Simulation summary

PET-OMat-S (machine-learned potential) predicts that rock-salt SrO [Fm-3m] (+2.25% uniaxial strain along [001]) has an elastic strain energy of 3.357 meV per atom and a uniaxial stress σ (positive in tension) of 2.638 GPa.
DFT (PBEsol) predicts that AlGa2Ir3 [P4/mmm] (-0.75% biaxial strain parallel to (001)) has an elastic strain energy of 1.424 meV per atom and an average in-plane stress (tensile positive) of -0.860 GPa.
DFT (r2SCAN) gives cubic AlNaCs2F6 [Fm-3m] (under biaxial strain of +2% in the (001) plane, other dimensions fixed) an elastic strain energy of 3.408 meV per atom and an average in-plane stress (tensile positive) of 1.614 GPa.
r²SCAN+D3(BJ) gives 3R-InSe (under +3% shear between [1-100] and [0001]) an elastic strain energy of 0.850 meV per atom and a tangential stress of 0.319 GPa.
AM05 gives Pb5S2Se3 [I4/mmm] (+1.5% biaxial strain parallel to (001)) an elastic strain energy of 5.309 meV per atom and an average in-plane stress (tensile positive) of 2.000 GPa.
DFT (r2SCAN) gives Be2Cd2MgTe5 [I-4m2] (under +1.12% shear between [001] and [110]) an elastic strain energy of 0.266 meV per atom and a tangential stress of 0.258 GPa.
DFT (r2SCAN) gives AlGa5P2As4 [R3] (+1.2% [1-100] uniaxial strain) an elastic strain energy of 1.262 meV per atom and a uniaxial stress σ (positive in tension) of 1.526 GPa.
MACE-MPA-0 (machine-learned potential) predicts that InCdLiSe3 [Cm] (under biaxial strain of +2.4% in the (001) plane, other dimensions fixed) has an elastic strain energy of 7.007 meV per atom and an average in-plane stress (tensile positive) of 1.575 GPa.
DFT-LDA gives α-quartz GeO2 [P3121] (+3% biaxial strain parallel to (0001)) an elastic strain energy of 3.983 meV per atom and an average in-plane stress (tensile positive) of 1.833 GPa.
DFT (r2SCAN) predicts that ZnMg3O4 [R-3m] (-1.5% [0001] uniaxial strain) has an elastic strain energy of 2.264 meV per atom and a uniaxial stress σ (positive in tension) of -5.029 GPa.
non-SCC DFTB (tight binding) gives orthorhombic tridymite (SiO2) [C2221] (+0.8% uniaxial strain along [100]) an elastic strain energy of 0.122 meV per atom and a uniaxial stress σ (positive in tension) of 0.351 GPa.
DFT (PBEsol) gives B3N2As [I-4m2] (uniaxial ε_[001] = -3.6%, ε⊥ = 0) an elastic strain energy of 17.72 meV per atom and a uniaxial stress σ (positive in tension) of -19.42 GPa.
DFT (r2SCAN) predicts that Bi2O2S [P-3m1] (+1% biaxial strain parallel to (0001)) has an elastic strain energy of 1.496 meV per atom and an average in-plane stress (tensile positive) of 1.435 GPa.
rVV10 predicts that Zn6Te5S [Cm] (+1% biaxial strain parallel to (001)) has an elastic strain energy of 1.559 meV per atom and an average in-plane stress (tensile positive) of 0.886 GPa.
DFT (r2SCAN) predicts that In7As2Sb5 [R3m] (-1.5% [11-20] uniaxial strain) has an elastic strain energy of 1.387 meV per atom and a uniaxial stress σ (positive in tension) of -0.921 GPa.
rev-vdW-DF2 gives SiC [P-6m2] (-3% uniaxial strain along [0001]) an elastic strain energy of 1.568 meV per atom and a uniaxial stress σ (positive in tension) of -1.110 GPa.
DFT (r2SCAN) gives α-PbO2-type TiO2 (-1% biaxial strain parallel to (001)) an elastic strain energy of 2.410 meV per atom and an average in-plane stress (tensile positive) of -3.849 GPa.
PET-OMAD-S (machine-learned potential) gives CsAuSe3 [C2/c] (+3.6% shear strain between [001] and [010]) an elastic strain energy of 0.571 meV per atom and a tangential stress of 0.169 GPa.
r²SCAN+rVV10 predicts that beta-BeO (+1.2% biaxial strain parallel to (001)) has an elastic strain energy of 2.464 meV per atom and an average in-plane stress (tensile positive) of 5.071 GPa.
DFT (r2SCAN) gives BaSe2S [P-421m] (-3% [100] uniaxial strain) an elastic strain energy of 2.604 meV per atom and a uniaxial stress σ (positive in tension) of -1.006 GPa.
PET-MAD-S 1.6 (machine-learned potential) gives GeSi9C2 [Pmm2] (+1.6% uniaxial strain along [100]) an elastic strain energy of 1.753 meV per atom and a uniaxial stress σ (positive in tension) of 2.369 GPa.
DFT (r2SCAN) predicts that thortveitite-type In2Si2O7 (-2% [001] uniaxial strain) has an elastic strain energy of 2.291 meV per atom and a uniaxial stress σ (positive in tension) of -3.010 GPa.
PET-OMat-S (machine-learned potential) predicts that PbSnGe2Si8 [P1] (+1.2% biaxial strain parallel to (010)) has an elastic strain energy of 2.753 meV per atom and an average in-plane stress (tensile positive) of 1.590 GPa.
rSCAN predicts that AlScN2 [Pmmn] (+1.5% [100] uniaxial strain) has an elastic strain energy of 3.225 meV per atom and a uniaxial stress σ (positive in tension) of 7.023 GPa.